Task: estimate the r2SCAN result for a neutral Li-on-Th antisite in Li2ThTl2S4 in C2/m (36-atom cell, from the pure elements).
Answer: formation energy 7.91 eV